Computed values

PW91 predicts that Heusler TiFe2Sn (Fm-3m, cubic) (remark: doubtful) has a mean density of states in a window of roughly ±0.2 eV centred on EF of 0.112 states/eV per atom.
DFT-LDA gives LuNbO2Se2 (P-4m2, tetragonal) (under 4 GPa) (remark: doubtful) a mean density of states in a window of roughly ±0.2 eV centred on EF of 0.258 states/eV per atom.
GGA-PBE predicts that MgAu4Sn (F-43m, cubic) (constrained to the MgCu4Sn lattice) has a mean density of states in a window of roughly ±0.2 eV centred on EF of 0.233 states/eV per atom.
GGA-PBE gives ZnGeAl (P4mm) (on the lattice of ZnLiAl) (remark: doubtful) a mean density of states in a window of roughly ±0.2 eV centred on EF of 0.378 states/eV per atom and an average Fermi velocity of 10.37 10⁵ m/s.
GGA-PBEsol predicts that BaPd2PAs (P4/mmm, tetragonal) (under biaxial strain of +3% in the (001) plane) has a mean density of states in a window of roughly ±0.2 eV centred on EF of 0.334 states/eV per atom, a strain-induced change in total energy of 14.53 meV per atom and a half-trace of the in-plane stress tensor (compression negative) of 4.013 GPa.
rSCAN predicts that WC-type VN (P-6m2) (remark: doubtful) has a mean density of states in a window of roughly ±0.2 eV centred on EF of 0.125 states/eV per atom.
TPSS predicts that NaAgSn (P63/mmc) has a mean density of states in a window of roughly ±0.2 eV centred on EF of 0.385 states/eV per atom.
GGA-PBE predicts that SrZrTe3 (P63/mmc, hexagonal) (constrained to the BaZrTe3 lattice) (remark: doubtful) has a mean density of states in a window of roughly ±0.2 eV centred on EF of 0.410 states/eV per atom.